Calculated properties

Compound  Symmetry  Method  Remark  Formation energy [eV per atom]
pyrite-type GeN2  Pa-3  WC  doubtful: it includes the strain energy of another functional's geometry  0.08
MgZn₂Al₃Sb₃Te₃  Cm, no. 8  WC  -  -0.27
AtBr3  Cmc21  LDA  -  -0.47
Co₄Cu  I4/m, no. 87  r²SCAN  -  0.07
Ir₄NiPd₄  Imm2, no. 44  PET-OMat-S (machine-learned potential)  -  0.11
Pb₂SnS₂Se  P3̄m1, no. 164  r2SCAN+rVV10  doubtful: it includes the strain energy of another functional's geometry  -0.62
Mg₂Hg₃Zn₂Te₇  Cm, no. 8  r2SCAN+D3(BJ)-ATM+SOC  -  -0.52
TiMoN  P4/nmm, no. 129  r²SCAN  -  -1.20
Co₂MoSi₃  R3m, no. 160  MACE-MPA-0 (machine-learned potential)  -  -0.30
TiPd  P4/mmm, no. 123  PBEsol  -  -0.56
Ti₂TaMn  P4/mmm, no. 123  rev-vdW-DF2  doubtful: it includes the strain energy of another functional's geometry  -0.13
La2Sc2N2O3  Cm  r²SCAN  -  -2.70
La2NiS  Cmcm  PBEsol  -  -1.22
Ir₃Ga₂Al  P4/mmm, no. 123  PET-MAD-S 1.6 (machine-learned potential)  -  -0.64
Ti4Ag7Au  I4mm  PBEsol  -  -0.06
LaYAg2  Fm-3m  r2SCAN+SOC  doubtful: it includes the strain energy of another functional's geometry  -0.29